Calculated properties

1. monolayer of MoS2, then modified (S replaced by 2 O: 8.6 per nm²), recoil ejection of MoO from the surface, kick along the outward normal to the group MoO as a whole with ligands that it shared with its neighbours, which has 3 Mo-S, 3 Mo-O and 1 O-Mo bonds to the surface and whose Mo lies 3.35 Å below the highest atom, 1.40 nm² cell at 0 K, one trajectory after a recoil of 11.96 eV, the departing fragment being the kicked atoms with any ligands that hung on them, less any that have broken away: r²SCAN molecular dynamics force opposing the fragment's departure at 125.77 fs 0.47 eV/Å, force opposing the fragment's departure at 167.59 fs -0.07 eV/Å, force opposing the fragment's departure at 221.59 fs 0.42 eV/Å